Q: What does r2SCAN, with independent particles give for SrRh2B2 (Fddd, #70)?
A: The extinction coefficient κ of the film at a wavelength of 365 nm is 2.13 and the n_film(365 nm) is 2.10.

Q: What does r2SCAN+U with the gap of HSE06, with independent particles give for CsV3O6(SeO3)2 (P63)?
A: The extinction coefficient κ of the film at a wavelength of 365 nm is 0.00 and the n_film(365 nm) is 2.36.

Q: What does r2SCAN+U with the gap of HSE06, with independent particles give for pseudobrookite-type CoTi2O5?
A: The extinction coefficient κ of the film at a wavelength of 365 nm is 0.01 and the n_film(365 nm) is 2.55.

Task: estimate the r2SCAN, with independent particles result for fcc Pd.
Answer: extinction coefficient κ of the film at a wavelength of 365 nm 2.83 and n_film(365 nm) 1.32

Task: estimate the r2SCAN with the gap of HSE06, with independent particles result for KGd2CuSe4 (Cmcm).
Answer: extinction coefficient κ of the film at a wavelength of 365 nm 0.55 and n_film(365 nm) 3.19

Task: estimate the r2SCAN, with independent particles result for YZr2N3 (I4/mmm, #139).
Answer: extinction coefficient κ of the film at a wavelength of 365 nm 0.57 and n_film(365 nm) 1.92

Q: What does r2SCAN, with independent particles give for ScRhGe (P-62m, #189)?
A: The extinction coefficient κ of the film at a wavelength of 365 nm is 2.71 and the n_film(365 nm) is 2.44.

Q: What does r2SCAN, with independent particles give for Fe5Al2Si (I4/mmm, #139)?
A: The extinction coefficient κ of the film at a wavelength of 365 nm is 2.56 and the n_film(365 nm) is 2.18.

Task: estimate the r2SCAN, with independent particles result for TiCo6Ni (Fm-3m, #225).
Answer: extinction coefficient κ of the film at a wavelength of 365 nm 3.10 and n_film(365 nm) 2.44

Task: estimate the r2SCAN, with independent particles result for TiPt2 (I4/mmm).
Answer: extinction coefficient κ of the film at a wavelength of 365 nm 4.10 and n_film(365 nm) 3.06

Q: What does r2SCAN, with independent particles give for Y2AsS (R-3m, #166)?
A: The extinction coefficient κ of the film at a wavelength of 365 nm is 1.23 and the n_film(365 nm) is 2.70.